Computed values

At the HSE level, ZnLiRbS$_2$ (C2/c) shows a ΔH$_f$ of -1.21 eV/atom.
According to RPA@r²SCAN, CaSiN2 (I-42d) has a ΔH$_f$ of -1.33 eV/atom.
According to HSE, ordered Hf$_{0.5}$Zr$_{0.5}$B$_2$ (Pmmm) (remark: doubtful: it includes the strain energy of another functional's geometry) has a ΔH$_f$ of -1.11 eV/atom.
At the mBEEF level, InZn$_5$Ge (P4/mmm) (remark: doubtful: it includes the strain energy of another functional's geometry) shows a ΔH$_f$ of 0.13 eV/atom.
At the r²SCAN level, Al$_4$TaTi$_3$ (C2) shows a ΔH$_f$ of -0.33 eV/atom.
According to GGA-PBEsol, CaCd2Ga2N4 (Cm) has a ΔH$_f$ of -0.20 eV/atom.
According to SCAN, ordered Mg$_{1.75}$Zn$_{0.25}$Ge (P$\bar{4}$3m) has a ΔH$_f$ of -0.25 eV/atom.
According to r²SCAN+rVV10, NbRhNi4 (F-43m) has a ΔH$_f$ of -0.25 eV/atom.
According to r²SCAN, Hf2SnC MAX phase (P63/mmc) has a ΔH$_f$ of -0.86 eV/atom.
At the DFT-LDA level, ordered Mg$_{0.25}$Zn$_{0.75}$S$_{0.25}$Se$_{0.75}$ (Cm) shows a ΔH$_f$ of -0.79 eV/atom.
According to r²SCAN, BaSr2Zn (I4/mmm) has a ΔH$_f$ of -0.09 eV/atom.
At the r²SCAN level, BaHfN2 (P4/nmm) shows a ΔH$_f$ of -1.65 eV/atom.
According to r²SCAN+rVV10, HCoO$_2$ (Cmc2$_1$) has a ΔH$_f$ of -1.27 eV/atom.
According to r²SCAN, AlIrLa (P$\bar{6}$2m) has a ΔH$_f$ of -0.86 eV/atom.
As measured, Bi2PbTe4 (R-3m) has a formation enthalpy of -0.2495 eV/atom (298 K). According to r²SCAN+rVV10, rucklidgeite (Bi$_2$PbTe$_4$) has a ΔH$_f$ of -0.33 eV/atom.
At the r²SCAN level, ZnPd$_3$CuHf (R3m) shows a ΔH$_f$ of -0.40 eV/atom.
At the HSE level, Zn$_3$IrLa$_4$ (P4/mmm) shows a ΔH$_f$ of -0.43 eV/atom.
At the DFT-LDA level, InScS$_2$ (P6$_3$/mmc) (remark: doubtful: it includes the strain energy of another functional's geometry) shows a ΔH$_f$ of -1.42 eV/atom.
According to PET-OMAD-S+D3(BJ) (machine-learned potential), ordered Hf$_{0.5}$Zr$_{0.5}$S$_2$ (P2/m) has a ΔH$_f$ of -1.70 eV/atom.
According to HSE, InCdMoF$_6$ (P312) has a ΔH$_f$ of -2.27 eV/atom.
At the HSE level, Hg4Mg2TeSSe4 (C2/m, monoclinic) shows a ΔH$_f$ of -0.46 eV/atom.
According to SG4, ZnCd2S3 (Cmc21) (remark: doubtful: it includes the strain energy of another functional's geometry) has a ΔH$_f$ of -0.62 eV/atom.
According to LAK, In2Al2NSb3 (R3m) (remark: doubtful: it includes the strain energy of another functional's geometry) has a ΔH$_f$ of 0.04 eV/atom.
According to r²SCAN+SOC, NbZr$_4$ScSi$_4$ (P4/m) (remark: doubtful: it includes the strain energy of another functional's geometry) has a ΔH$_f$ of -0.89 eV/atom.